Computed values

Ba2Zn2SnSi in #187 was studied in r²SCAN, where its absorption cross section per particle volume (C_abs/V) for a small sphere immersed in water, 400 to 700 nm equals 14 μm²/μm³ and its absorption cross section per particle volume (C_abs/V) for a small sphere immersed in water, 700 to 1350 nm equals 4.6 μm²/μm³.